Computed values

r2SCAN run on Y₂PaMoO₈ (space group Cmmm) finished: electron effective mass = 16.00 electron masses
r2SCAN run on AgCdRhCl6 (space group P-31c) finished: electron effective mass = 2.40 electron masses
r2SCAN+U run on Na₂CoCl₄ (space group Pnma) finished: electron effective mass = 15.00 electron masses
r2SCAN run on Bi3AsO7 (space group P-1) finished: electron effective mass = 0.76 electron masses
r2SCAN+U run on Cu₂Mn₃Cr(PO₄)₆ (space group P1) finished: electron effective mass = 5.80 electron masses
r2SCAN run on TlYZnS₃ (space group Cmcm) finished: electron effective mass = 0.82 electron masses
r2SCAN run on NaIn2SbO6 (space group R3) finished: electron effective mass = 0.27 electron masses
r2SCAN+U run on Co₂P₂O₇ (space group P1̄) finished: electron effective mass = 29.00 electron masses
r2SCAN+rVV10 run on CdGaAlSe3S (space group P1) finished: electron effective mass = 0.22 electron masses
r2SCAN run on Y₃CrS₆ (space group Pnnm) finished: electron effective mass = 0.49 electron masses
r2SCAN+rVV10 run on Tl₃YSc₂Te₆ (space group C2/m) finished: electron effective mass = 0.89 electron masses
r2SCAN+rVV10 run on K₃PdCl₅ (space group P4/mbm) finished: electron effective mass = 5.70 electron masses
r2SCAN+U run on CoMn₂SiO₄ (space group Cm) finished: electron effective mass = 0.93 electron masses
r2SCAN run on Ba₂CaF₆ (space group Immm) finished: electron effective mass = 0.54 electron masses
r2SCAN+rVV10 run on Mg₃CdBr₈ (space group R3̄m) finished: electron effective mass = 0.40 electron masses
r2SCAN+rVV10 run on NbIBrCl₂ (space group Immm) finished: electron effective mass = 2.60 electron masses
r2SCAN+rVV10 run on Cs₂LiPuCl₆ (space group Fm3̄m) finished: electron effective mass = 20.00 electron masses
r2SCAN+rVV10 run on Ba₂YAlTe₅ (space group Cmc2₁) finished: electron effective mass = 0.46 electron masses
r2SCAN+U run on Sn₅W₈O₂₂ (space group P6₃/m) finished: electron effective mass = 2.90 electron masses
r2SCAN run on BiMgTaO5 (space group P21/c) finished: electron effective mass = 1.50 electron masses
r2SCAN run on Na2LiAlP2 (space group Cmce) finished: electron effective mass = 0.64 electron masses
r2SCAN+U run on CaMn6SiO12 (space group I41/acd) finished: electron effective mass = 3.00 electron masses
r2SCAN+rVV10 run on RbTlS₂ (space group I4/mcm) finished: electron effective mass = 0.40 electron masses
r2SCAN run on BaGa₂TiO₆ (space group C2/c) finished: electron effective mass = 0.69 electron masses